When a 2D sheet of InTe (on the lattice of InSe) is calculated with DFT (PBE), the electron affinity is 3.74 eV.
We ran rev-vdW-DF2 on ZrPtS2Se2 (P-3m1, trigonal) and found that its volume is 21.8 Å³ per atom.
When Be5Sc (P6/mmm, hexagonal) (-1.5% biaxial strain in the (0001) plane, other dimensions held) is calculated with DFT (PBEsol), the density of states within about 0.2 eV of the Fermi level is 0.284 states/eV per atom.
When SnSi11 (P3m1, trigonal) is calculated with MACE-MPA-0 (machine-learned potential) (remark: without LO-TO splitting), the top optical phonon is 423 cm⁻¹.
When RbInBr4 (P21/c, monoclinic) is calculated with HSE06@PBE, the calculated band gap is 2.96 eV.
We ran DFT (r2SCAN) on Ta2Nb5VN8 (P3m1, trigonal) (at 3 GPa) and found that its change in volume is -1.228 %.
We ran DFT (PBEsol) on Sc2InGaO6 (R3) and found that its mean electron mass is 0.47 electron masses.
When a sheet of HfSe2 (+1.6% uniaxial strain in its plane, at right angles to a shortest lattice vector) is calculated with DFT (PBEsol), the ionization potential is 5.47 eV.
When W2Sn2S6TeSe (P3m1, trigonal) is calculated with rVV10, the energy of formation is -0.34 eV per atom.
When BiP3Se2Te4 (Imm2, orthorhombic) (at 4 GPa) is calculated with vdW-DF-C09, the calculated band gap is 0.00 eV.
When K2BaGeO4 (I-4, tetragonal) (at 12 GPa) is calculated with DFT (PBEsol), the volume is 15.5 Å³ per atom.
We ran DFT (PBE) on WMoS3Se (P3m1, trigonal) (remark: doubtful: it includes the strain energy of another functional's geometry) and found that its energy of formation is -0.78 eV per atom.
We ran DFT-LDA on CaPbF4 (P4/nmm, tetragonal) (remark: doubtful: it includes the strain energy of another functional's geometry) and found that its energy of formation is -3.16 eV per atom.
When Pt2NCl (P-4m2, tetragonal) is calculated with DFT-LDA, the volume is 14.7 Å³ per atom.
When Zn2HfSiO6 (R3) is calculated with PBE0@PBE, the calculated smallest direct gap is 6.329 eV.
When WTiSe2Te2 (P-6m2, hexagonal) is calculated with r2SCAN+D3(BJ), the volume is 23.6 Å³ per atom.